Calculated properties

Calculations on the 197Au Mössbauer spectrum of CaAu4Al3 (P4/mmm, tetragonal) with r2SCAN yield a quadrupole splitting (Au) of -0.71 mm/s, a field gradient Vzz (Au) of -6.68 ×10²¹ V/m² and a field gradient's asymmetry (Au) of 0.14.

With r2SCAN+rVV10, we obtain for the 197Au Mössbauer spectrum of LaAuTe2 (P-42_1m, tetragonal) a quadrupole splitting (Au) of 0.82 mm/s, a field gradient Vzz (Au) of 7.75 ×10²¹ V/m² and a field gradient's asymmetry (Au) of 0.00.

Calculations on the 193Ir Mössbauer spectrum of Zr6IrAu (I4/mmm, tetragonal) with r2SCAN yield a quadrupole splitting (Ir) of -2.59 mm/s, a field gradient Vzz (Ir) of -16.8 ×10²¹ V/m² and a field gradient's asymmetry (Ir) of 0.00.

Calculations on the 197Au Mössbauer spectrum of K2CuAuBr6 (I4/mmm, tetragonal) with r2SCAN+rVV10 yield a quadrupole splitting (Au) of 0.04 mm/s, a field gradient Vzz (Au) of 0.36 ×10²¹ V/m² and a field gradient's asymmetry (Au) of 0.00.

Calculations on the 197Au Mössbauer spectrum of HfPt2Au (Pmmn, orthorhombic) with r2SCAN yield a quadrupole splitting (Au) of 1.98 mm/s, a field gradient Vzz (Au) of 18.6 ×10²¹ V/m² and a field gradient's asymmetry (Au) of 0.20.

Calculations on the 193Ir Mössbauer spectrum of Rh7Ir2 (P-31m, trigonal) with r2SCAN yield a quadrupole splitting (Ir) of 0.23 mm/s, a field gradient Vzz (Ir) of 1.51 ×10²¹ V/m² and a field gradient's asymmetry (Ir) of 0.00.

With r2SCAN, we obtain for the 193Ir Mössbauer spectrum of MgIrPdZn (Pmmm, orthorhombic) a quadrupole splitting (Ir) of -1.16 mm/s, a field gradient Vzz (Ir) of -7.12 ×10²¹ V/m² and a field gradient's asymmetry (Ir) of 0.58.

With r2SCAN, we obtain for the 193Ir Mössbauer spectrum of Ni2IrSi (Fmmm, orthorhombic) a quadrupole splitting (Ir) of -1.28 mm/s, a field gradient Vzz (Ir) of -7.92 ×10²¹ V/m² and a field gradient's asymmetry (Ir) of 0.56.